Nb₂O₂(SO₄)₃ (space group Pna2₁), H interstitial (Hᵢ) by r2SCAN with HSE06 band edges -> emission width at 300 K (hole capture at charge 0) 0.65 eV